crystal	space group	functional	remark	result
RbUOCl4	C2/m, No. 12	r²SCAN+rVV10	-	maximum local spin magnetic moment μ_spin within a sphere 0.92 μ_B
Pa(SO4)2I	P-3m1, No. 164	r²SCAN	-	ab-plane hole mass 10 m0; hole effective mass along the c axis 3.9 m0
Ba2LaReO6	Fm-3m, No. 225	r²SCAN	-	imaginary part of the dielectric constant due to interband transitions at 3 eV 0.48; imaginary part of the dielectric constant due to interband transitions at 5 eV 4.7
SrLaMgRuO6	Pc	r²SCAN	-	effective mass of electrons along the crystallographic b axis 19 m0; electron effective mass in a direction tilted 16 degrees from the a axis 21 m0; electron effective mass at 16° from c* 28 m0
Ca2GaRhO5	Cmc21	r²SCAN	-	mean Bader basin volume V_Bader of Ca 11.4 Å^3; mean Bader basin volume V_Bader of Ga 7.9 Å^3; mean Bader basin volume V_Bader of Rh 12.4 Å^3; mean Bader basin volume V_Bader of O 12.5 Å^3
Bi2TiO5	C2/c, No. 15	r²SCAN	-	conduction-band effective mass at 6° from [10−1] 0.80 m0; conduction-band effective mass at 15° from [101] 1.2 m0; effective mass of electrons along the crystallographic b axis 1.5 m0
AgTlAt2	I4/mcm, No. 140	r²SCAN with spin–orbit coupling	-	energy separation of the spin-split valence bands 0.00 meV; coefficient α of the SOC-induced valence-band spin splitting 0.00 eV Å; CB spin splitting 0.00 meV; spin-splitting parameter α of the conduction band 0.00 eV Å
Sr6MgW4O18	P1	r²SCAN+U	-	splitting of the top two valence bands 1.97 eV
MnSc2Se2S2	Cm, No. 8	HSE	-	calculated smallest direct gap 1.77 eV
Ba2CaAg3Sn4	P-4m2	r²SCAN	metallic, and in good metals electrons carry most of the heat	ratio of bulk to shear moduli (K/G) 3.05; longitudinal wave speed c_L 3.22 km s⁻¹; shear wave velocity 1.54 km s⁻¹; v_m 1.73 km s⁻¹; characteristic Debye temperature Θ 168 K; κ_L,min 0.37 W/(m K)
BiF4	I41/amd, No. 141	r²SCAN	-	distance between the nearest bismuth and fluorine atoms 2.18 Å
K2NaCu2Cl6	C2/m, No. 12	HSE	-	maximum magnitude of the atomic-sphere moment μ(Cu) 0.35 μ_B
AgCuSb2Se4	C2	r²SCAN+rVV10	-	R at λ = 450 nm 47 %; R at λ = 550 nm 47 %; R at λ = 633 nm 46 %; R at λ = 650 nm 46 %
ZnF6	P-1	r²SCAN+rVV10	-	average electron effective mass 1.90 m0
NpMoO4(OH)2	P-1, No. 2	HSE	-	calculated smallest direct gap 2.00 eV
NbMnRuRh	F-43m, No. 216	r²SCAN with spin–orbit coupling	-	net spin magnetization 0.96 T